We ran r²SCAN+rVV10 on a single Mo adatom at a close-packed step of Ag(100) (remark: this method missed its lab check on barriers; the adatom is metastable, as it's lower once it enters or rearranges the surface) and found that its E_a for hopping on the upper terrace is 0.448 eV, its diffusion barrier for hopping along the lower step edge is 0.294 eV, its step-edge crossing barrier for a downward hop, referenced to the adatom at the upper edge is 0.696 eV, its ESB for a descending hop (descent transition state relative to terrace transition state) is 0.314 eV, its push-out barrier for step descent, from the upper edge is 0.439 eV and its E_ES (exchange), descent saddle relative to terrace saddle is 0.057 eV.